We ran r2SCAN+rVV10 on CdSnSbP (space group I212121, no. 24) (remark: without LO-TO splitting) and found that its highest Γ-point phonon frequency is 309 cm-1. We ran r2SCAN+U on SrZnNi(PO4)2 (space group P-1, no. 2) (remark: without LO-TO splitting) and found that its highest Γ-point phonon frequency is 1163 cm-1. When yellow TlI is calculated with r2SCAN+rVV10 (remark: without LO-TO splitting), the highest Γ-point phonon frequency is 73 cm-1. We ran r2SCAN+U on ZnNi2TeO6 (space group Pnnm, no. 58) (remark: has imaginary modes; without LO-TO splitting) and found that its highest Γ-point phonon frequency is 843 cm-1. We ran r2SCAN on RbPdAlF6 (space group Pnma, no. 62) (remark: without LO-TO splitting) and found that its highest Γ-point phonon frequency is 674 cm-1. We ran r2SCAN on BiSiF7 (space group P21, no. 4) (remark: without LO-TO splitting) and found that its highest Γ-point phonon frequency is 714 cm-1. We ran r2SCAN on LiSrGaN2 (space group C2/m, no. 12) (remark: without LO-TO splitting) and found that its highest Γ-point phonon frequency is 730 cm-1. We ran r2SCAN on BaZnOSe (space group P3m1, no. 156) (remark: without LO-TO splitting) and found that its highest Γ-point phonon frequency is 530 cm-1. We ran r2SCAN+rVV10 on Eu3As2S8 (space group R-3c) (remark: without LO-TO splitting) and found that its highest Γ-point phonon frequency is 408 cm-1. When Sr3Rh2O6 (space group R-3c, no. 167) is calculated with r2SCAN (remark: without LO-TO splitting), the highest Γ-point phonon frequency is 603 cm-1. We ran r2SCAN on Ag2MnSnS4 (space group I-4, no. 82) (remark: without LO-TO splitting) and found that its highest Γ-point phonon frequency is 337 cm-1. When Ga2Te5 (space group Cc, no. 9) is calculated with r2SCAN+rVV10 (remark: without LO-TO splitting), the highest Γ-point phonon frequency is 250 cm-1.